Calculated properties

Compound & Symmetry & Functional & Result \\
\hline
Ca₅In₂As₆ & Pbam & r2SCAN+rVV10 & first-order pressure coefficient of the electronic gap -1.9 meV/GPa; theoretical dE_g/d ln V 0.10 eV; theoretical volume deformation potential of the minimum direct band gap 0.10 eV; incompressibility K 53.1 GPa \\
C9H15CoNO7P2 & Cc & r2SCAN+rVV10 & 2p orbital population per N atom (occupied states) 3.3; centroid of the occupied N 2p PDOS (E_VBM = 0) -5.43 eV; 1s orbital population per H atom (occupied states) 0.6; centroid of the occupied H 1s PDOS (E_VBM = 0) -6.83 eV; 3d orbital population per Co atom (occupied states) 7.2; centroid of the occupied Co 3d PDOS (E_VBM = 0) -1.77 eV \\
Ba₂CuAgAs₂ & P6̄m2 & r²SCAN & r2SCAN-calculated gap in the absence of spin-orbit effects 0.17 eV \\
Hf₃Co₂Ga₃ & Cmcm & r²SCAN & theoretical SOC-corrected band gap 0.00 eV \\
creedite (Ca₃Al₂(SO₄)(OH)₂F₈·2H₂O) & - & r2SCAN + spin-orbit coupling & valence-band spin splitting 0.00 meV; k-linear spin-splitting coefficient of the valence band 0.00 eV Å; SOC-induced conduction-band spin splitting 0.00 meV; spin-splitting strength α in the conduction band 0.00 eV Å \\
La₂PdCuSi₂ & P6̄m2 & r²SCAN & modulus of rigidity (G) 41.8 GPa; Young's modulus E 109 GPa; Poisson ratio (ν) 0.30; calculated density 6.32 g/cm^3; incompressibility K 90.3 GPa; elastic anisotropy (universal index) 0.06 \\
Cu2ICl & I-42d & r²SCAN & Bader volume averaged over Cu sites 15.6 Å³; Bader volume averaged over I sites 36.5 Å³; Bader volume averaged over Cl sites 24.6 Å³ \\
Zr₃Fe₈Ir & R3m & r²SCAN & worst-axis ρ_0λ 30.5 ×10⁻¹⁶ Ω m²; transport spin polarization P_t 20 % \\
CoAl₂Br₈ & C2/m & HSE & maximum absolute site-projected moment within Co spheres 2.68 Bohr magnetons \\
PbGe₃S₄ & Pm & r2SCAN+rVV10 shifted to the HSE06 gap & static refractive index n(0) 3.33; ion-clamped dielectric constant 11.1; index of refraction at 589 nm 4.03; optical anisotropy Δn in the long-wavelength limit 0.109; birefringence at a wavelength of 589 nm 0.415; threshold energy for direct absorption of 1 per micrometer 1.82 eV \\
V₂CrMn₅B₂ & P4/mbm & r²SCAN & magnetization 0.58 T; spin polarization at the Fermi level -32 % \\
LiBi₂RuO₆ & P2₁/c & HSE & theoretical E_g 1.5 eV \\
Y₃RhSi₃ & C2/m & r²SCAN & Y 4d PDOS at E_F (states/eV/Y atom) 0.69; Rh 4d PDOS at E_F (states/eV/Rh atom) 0.55; Si 3p PDOS at E_F (states/eV/Si atom) 0.25 \\
SrCd(SO₄)₂ & P3̄ & r²SCAN & Bader volume averaged over Sr sites 17.1 Å³; Bader volume averaged over Cd sites 14.9 Å³; Bader volume averaged over S sites 3.5 Å³; Bader volume averaged over O sites 15.6 Å³ \\
Zn2TcBr8 & C2/m & r2SCAN+rVV10 & hole effective mass along the b axis 1.1 m₀; hole mass along an axis tilted 17° from [101] 5.4 m₀; hole mass along an axis tilted 23° from [101̄] 9.2 m₀ \\
Ti2VO6 & P42/mnm & r2SCAN+U & V quadrupolar coupling magnitude 10.7 MHz; highest zero-field quadrupole resonance frequency of the V nuclei 2.30 MHz \\